Computed values

According to r²SCAN+rVV10, Mg2Ga2Se3S2 (P-3m1) (at 600 K) has a frequency below which heat is carried (50%) of 64 cm-1 and a frequency below which heat is carried (90%) of 104 cm-1.
According to r²SCAN+rVV10, Ca2P2Se6 (R-3, #148) (temp. 600 K) has a lattice thermal conductivity within one 100 nm grain (a) of 1.3 W/(m K), a lattice thermal conductivity within one 100 nm grain (b) of 1.3 W/(m K) and a lattice thermal conductivity within one 100 nm grain (c) of 0.30 W/(m K).